Simulation summary

Crystal & System & Functional & Remark & Result \\
\hline
low quartz (silicon dioxide) & gallium-for-silicon substitution next to hydrogen at an interstitial site, charge 0, atom: O with 1 Si at 1.59 Å and 1 Ga at 1.77 Å, 1.8 Å from the defect & r²SCAN ΔSCF & such values missed their lab check & O 1s XPS chemical shift relative to the defect-free host -1.11 eV; initial-state O 1s binding-energy shift with respect to the pristine crystal -0.70 eV; final-state contribution to the O 1s core-level shift relative to the perfect crystal -0.41 eV \\
am-InGaZnO$_{4}$ & O atom (of a hydroxyl; neighbours Ga at 2.02 Å (which has 5 O), In at 2.28 Å (6 O), In at 2.33 Å (5 O); H at 0.983 Å; 0.98 Å from the defect) at interstitial H (charge +1; as a hydroxyl; nearest metals In at 2.5 Å, In at 2.7 Å, In at 2.7 Å, Ga at 2.7 Å and Ga at 2.8 Å) & HSE06 ΔSCF on r²SCAN geometries & a learned potential made the glass; without the cell's charged background, about 0.2 eV higher per unit of positive charge & XPS chemical shift ΔE$_{b}$ of the O 1s level relative to its mean in the defect-free film 1.60 eV \\
amorphous HfO2 on amorphous SiO2 & O atom (bonded to 1 H at 0.97 Å and 3 Hf at 2.15 to 2.33 Å; bonded to the added H; 4.4 Å into the amorphous HfO2 from the interface) at interstitial H (charge +1; 4.6 Å into the amorphous HfO2 from the interface) in a stack & HSE06 ΔSCF & atoms' shifts narrowly missed their lab check; one small model of the interface & O 1s BE shift vs. the same atom without the defect 2.55 eV \\